Formula; Symmetry; System; Method; Result
AlIn2PdRh2Zr3; Amm2, no. 38; biaxially strained by +2% in the (001) plane, cell otherwise fixed; hybrid DFT (HSE06); calculated bandgap energy 0.00 eV
MgWN2; P63/mmc; +2% biaxial strain in the (0001) plane; DFT (r2SCAN); "harmonic mean of the directional hole effective masses 0.359 m_e; strain energy 17.55 meV per atom; mean in-plane stress (negative in compression) 14.19 GPa"
ordered Sc0.5Ga0.5N; P3m1, no. 156; at 1.5 gigapascals; GW (G0W0 from PBE); calculated lowest direct bandgap 3.249 eV
Sb3ScSe4Te2; -; two-dimensional crystal, uniaxial strain εyy = +2%, y in-plane and ⊥ shortest lattice vector; MACE-MPA-0+D3(BJ) (machine-learned potential); "strain energy 1.911 meV per atom; 2D uniaxial stress σ (positive in tension) 1.069 N/m"
PdAl2; Fm-3m; -; r2SCAN-L; "mean density of states in a window of roughly ±0.2 eV centred on EF 0.390 states/eV per atom; average vF 10.48 10⁵ m/s"
r-boron nitride; -; +4.5% [1-100]/[11-20] shear strain; r2SCAN+rVV10; "strain energy 20.33 meV per atom; shear stress τ 16.44 GPa"
Fe3Co2Ni7; C2; -2% biaxial strain in the (001) plane; hybrid DFT (HSE06); "mean density of states in a window of roughly ±0.4 eV centred on EF 0.202 states/eV per atom; degree of spin polarisation around EF 3.08 %; max. atomic spin moment ms 3.340 μB"
Ba2NiO6Pd; R3, no. 146; -; PET-OMat-S (machine-learned potential); "polycrystalline shear modulus in the Voigt-Reuss-Hill approximation 27.03 GPa; Young's modulus (Voigt–Reuss–Hill average) 72.54 GPa; elastic constant C11 128.4 GPa; elastic constant C12 84.22 GPa; elastic constant C13 48.26 GPa; elastic constant C33 93.68 GPa"
CoNiZr2; Amm2, no. 38; -; vdW-DF-C09; "mean density of states in a window of roughly ±0.2 eV centred on EF 0.845 states/eV per atom; average vF 3.019 10⁵ m/s"
Mg4Hg3Se3Te4; R3m; -; DFT (r2SCAN); average electron effective mass 0.09 m_e
GaAsO4 (gallium orthoarsenate); P21/c, no. 14; -; TASK; harmonic mean of the directional hole effective masses 1.379 m_e
AsSe2Sn; P21/m, no. 11; -; DFT (PBEsol); E_form -0.19 eV per atom